DFT results

HSE06 hybrid DFT run on tetragonal PTO (P4mm), Mn-on-Ti substitution, on 1 of 8 sublattice sites finished: calculated widest gap in the density of states around EF = 2.130 eV, calculated energy of the lowest unoccupied state relative to the highest occupied state = 2.130 eV, total magnetization of the cell = 3 μB, largest single-site spin moment (m_max) = 2.878 μB
r2SCAN meta-GGA run on MgSnO₂ (Fmm2), neutral vacancy on the Sn sublattice (site 2 of 2), calculated in a cell of 36 atoms finished: calculated widest gap in the density of states around EF = 1.689 eV, calculated energy of the lowest unoccupied state relative to the highest occupied state = 0.549 eV
HSE06 hybrid DFT run on SiO2 (P6322) finished: calculated widest gap in the density of states around EF = 7.333 eV, calculated energy of the lowest unoccupied state relative to the highest occupied state = 7.333 eV; vs measured: SiO2 (quartz, P3121): band gap = 9.0 eV (approximate)
HSE06 hybrid DFT run on SrSnS₂ (Pmc2₁), Br-on-S substitution (next to 4 Sn and 2 Sr), on 1 of 16 sublattice sites finished: calculated widest gap in the density of states around EF = 0.339 eV, calculated energy of the lowest unoccupied state relative to the highest occupied state = 0.000 eV